GaPTa (space group P4/nmm, No. 129) by PBEsol → density of electronic states g(E) within roughly 0.2 eV on either side of the Fermi level 0.369 states/eV per atom
BaBiCaF (space group P4/nmm, No. 129) by SevenNet-l3i5+D3(BJ) (machine-learned potential) → lowest zone-centre optic mode frequency (negative when imaginary) 11.12 cm⁻¹
ferroelectric lithium niobate (space group R3c, No. 161), biaxially strained by +0.5% in the (0001) plane by PET-OMat-S+D3(BJ) (machine-learned potential) → orientation-averaged phonon thermal conductivity at 300 K 4.358 W m-1 K-1, κ_L perpendicular to c at 300 K 3.974 W m-1 K-1, lattice thermal conductivity in the c direction at 300 K 5.126 W m-1 K-1, lattice thermal conductivity (κ_xx + κ_yy + κ_zz)/3 at 300 K with one isotope per element 4.366 W m-1 K-1; vs lab value: unstrained LiNbO3 (R3c): thermal conductivity 4.5 W/(m K) (single crystal, in the basal plane, 300 K), thermal conductivity 4.4 W/(m K) (single crystal, along c, 300 K); unstrained LiNbO3 (trigonal, R3c): thermal conductivity 4.2 W/(m K) (298 K)
Cu₂S₂SiTe₂Zn (space group C2, No. 5), biaxially strained by -1.5% in the (001) plane by r2SCAN → lowest zone-centre optic mode frequency (negative when imaginary) 67.03 cm⁻¹
BaAl2As2 (space group R-3m), on the lattice of BaGa2As2 by r2SCAN → density of electronic states g(E) within roughly 0.2 eV on either side of the Fermi level 0.066 states/eV per atom
ClLuSe (space group F4̄3m, No. 216) by TASK → m_e* 0.54 mₑ
ScAgZnAl (space group F-43m) by PET-OMAD-S (machine-learned potential) → bulk modulus B_0 94 GPa
In3Ni2 (space group Immm) by BEEF-vdW → density of electronic states g(E) within roughly 0.2 eV on either side of the Fermi level 0.389 states/eV per atom
AlAs₃Ga₂ (space group P3m1, No. 156), (0001) plane strained biaxially by +3.6%, remaining dimensions unchanged by HSE06 → mean NN distance 2.498 angstrom, distance from aluminum to the closest atom in its first coordination shell 2.497 angstrom, maximum first-shell bond length around aluminum 2.523 angstrom
AgCaLaMg (space group F4̄3m, No. 216) by SOGGA → density of electronic states g(E) within roughly 0.2 eV on either side of the Fermi level 0.761 states/eV per atom, average band velocity magnitude at E_F 3.487 10⁵ m/s
C₄GeSi₄Sn (space group I4̄, No. 82), uniaxial strain ε = -0.75% along [001] by PBEsol → lowest zone-centre optic mode frequency (negative when imaginary) 171.2 cm⁻¹, orientation-averaged phonon thermal conductivity at 300 K 75.59 W m-1 K-1, κ_L perpendicular to c at 300 K 75.87 W m-1 K-1, lattice thermal conductivity in the c direction at 300 K 75.04 W m-1 K-1, lattice thermal conductivity (κ_xx + κ_yy + κ_zz)/3 at 300 K with one isotope per element 84.15 W m-1 K-1
ErPdBi (space group F-43m) by HSE03 (remark: doubtful) → density of electronic states g(E) within roughly 0.4 eV on either side of the Fermi level 0.062 states/eV per atom, degree of spin polarisation around E_F 14.67 %
AlPt₄Ti (space group Cmmm, No. 65) by MVS → density of electronic states g(E) within roughly 0.2 eV on either side of the Fermi level 0.444 states/eV per atom
AgMg₂Pt (space group Pmmm, No. 47) by PBEsol → density of electronic states g(E) within roughly 0.2 eV on either side of the Fermi level 0.288 states/eV per atom, average band velocity magnitude at E_F 9.448 10⁵ m/s, G_VRH 24.99 GPa, Young's modulus (Voigt–Reuss–Hill average) 68.88 GPa, isotropically averaged Drude plasma energy 7.245 eV, mean ρ_0 × λ over crystal directions 10.04 10⁻¹⁶ Ω m²
AlS₆Sb₂Sc (space group R3m, No. 160) by r2SCAN+D3(BJ) → cell volume per atom 22 Å3/atom
AlCr₂Mo (space group Fm3̄m, No. 225) by MS2 (remark: doubtful) → formation enthalpy -0.1 eV/atom